[r2SCAN] cubic Ni4HgCa (F-43m) (remark: doubtful: the cells may be in different spin or electronic states, so their differences needn't come from the stated change): volume = 14 Å³ per atom
[PBEsol] cubic InSrBaAsO6 (F-43m): Poisson's ratio (Hill average) = 0.261, longitudinal speed of sound in a polycrystal = 6.348 km/s, transverse speed of sound in a polycrystal = 3.611 km/s, elastic Debye temperature = 512.7 K